DFT results

1. otherwise H-passivated Si(001)-(2×1) surface, band of the antisymmetric C-H stretch of CH3 bonded to Ge (2 modes per cell) at the reacting site after the step SiH3CH3(g) → SiH3* + CH3* (at the two atoms of one dimer (bare Ge and bare Ge)), slab model with a cell area of 2.4 nm²: GGA-PBEsol (remark: not checked against measurements; the product may have lower forms) IR band intensity per simulation cell (electric field along the surface normal) 0.0 km/mol
2. amorphous SiO2 with 4.1 OH per nm², band of the antisymmetric Si-O stretch of O bonded to two Si (one mode per cell) at the reacting site after the step O-SiHCl2* + H2O → O-SiHCl(OH)* + HCl (earlier: SiHCl3 binds at O-H and loses Cl as HCl), 1.5 nm² cell: GGA-PBEsol (remark: not checked against measurements; one small patch, and a learned potential made the glass; the product may have lower forms; rough, from few k-points) total in-plane IR intensity per cell (both components added) 270 km/mol